## orthorhombic Ir2Re [Cmcm]
DFT (r2SCAN) results
calculated band-gap energy: 0.00 eV